First-principles data

Formula  Case  Method  Remark  Result
the reaction AlCl2* → AlCl* + Cl* on Al-terminated γ-TiAl(110)  -  RPBE//rev-vdW-DF2  this method puts whole depositions too far uphill  reaction energy (each species adsorbed separately) 0.21 eV
3-layer stack of InSe in AbbA BccB AbbA stacking  bottom-up stacking notation, uppercase anions, clamped-ion calculation with symmetric dual-gate doping and 300 K carriers  LDA  not checked against measurements  share of the carriers on layer 1 from the bottom with 1×10¹³ electrons per cm² 0.32; share of the carriers on layer 2 from the bottom with 1×10¹³ electrons per cm² 0.37; share of the carriers on layer 3 from the bottom with 1×10¹³ electrons per cm² 0.32; share of the carriers on layer 1 from the bottom with 3×10¹³ electrons per cm² 0.32; share of the carriers on layer 2 from the bottom with 3×10¹³ electrons per cm² 0.35; share of the carriers on layer 3 from the bottom with 3×10¹³ electrons per cm² 0.32
amorphous C96H54 (a-C:H, [H] = 36 at.%)  one NO molecule  transition-state theory on PBE0-D3(BJ) on r²SCAN+rVV10 geometries  not checked against measurements; the glass is a bond-switching model; the search can miss sites where the gas takes an electron or reacts; may hold only below about 10^5 Pa; uncertain by an order of magnitude or more; a real film may be far more permeable; in some cells a lower path may be missing, or the barrier is only a lower bound for its path, or the gas reacts beyond the saddle  log10 of the permeability in mol/(m s Pa) (dilute gas, 25 °C, median over 5 cells) -39.8
C40 MoSi2  As-for-Si substitution  r²SCAN with HSE06 band edges + a hydrogenic model with r²SCAN's band mass  an unsure finite-size correction; this method missed its lab check  transition level above valence band (+1/0) 0.54 eV; transition level below conduction band (+1/0) 0.00 eV
1L MoS2, adsorbed fluorine at an areal density of 1.4 atoms/nm²  reaction HF(g) → F(surface) + 1/2 H2(g), 1.40 nm² surface cell  rev-vdW-DF2//r²SCAN+rVV10  not checked against measurements  mean reaction energy (from zero up to this coverage) 1.83 eV
amorphous mixed oxide of indium, gallium and zinc in the atomic proportions 5:1:6  In atom (bonded to 5 O; to 4 O without the defect; 2.61 Å from the defect) at interstitial H (charge -1; as a hydroxyl; nearest metals Zn at 2.3 Å, Zn at 2.3 Å, Zn at 2.5 Å, In at 2.6 Å and Ga at 2.7 Å)  r2SCAN  such values missed their lab check, which had only other elements; a learned potential made the glass; it may ionize in a larger cell; metals trap two of the electrons, and in HSE06 such forms are almost never as stable as charge +1; includes a lasting rearrangement of the glass; the sign means little, as η is near 1  quadrupole coupling C_Q of ¹¹⁵In 166 MHz; field-gradient asymmetry η 0.94
unsupported 6-cation-layer Hf0.5Zr0.5O2 (001) slab cleaved from the monoclinic P21/c phase  layer-by-layer Hf/Zr alternation, 2 O-to-NH substitution(s) per surface in a 27 Å² cell  r²SCAN+rVV10  not checked against measurements; sensitive to the arrangement of H  effective coordination number in cation layer 1 (counted from the face with the higher vacuum level) 4.9; effective coordination number in cation layer 2 (counted from the face with the higher vacuum level) 6.2; effective coordination number in cation layer 3 (counted from the face with the higher vacuum level) 6.6; effective coordination number in cation layer 4 (counted from the face with the higher vacuum level) 6.6; effective coordination number in cation layer 5 (counted from the face with the higher vacuum level) 6.5; effective coordination number in cation layer 6 (counted from the face with the higher vacuum level) 5.0
amorphous InGaZnO4 (cooled at 270 K/ps)  O atom (neighbours Zn at 1.86 Å (which has 4 O), In at 2.08 Å (6 O), In at 2.08 Å (6 O)), defect-free, quenched sample 2, 1 eV broadening, energy scale calibrated to ZnO's measured peak  r²SCAN with half a core hole  such values missed their lab check; a learned potential made the glass  onset of the O K-edge absorption (where the cross-section reaches 0.25 Mb) 531.52 eV; centroid of the O K-edge absorption (over 528 to 548 eV) 538.70 eV; peak energy of the O K-edge absorption (1st of 3 peaks) 533.3 eV; peak energy of the O K-edge absorption (2nd of 3 peaks) 537.6 eV; peak energy of the O K-edge absorption (3rd of 3 peaks) 540.3 eV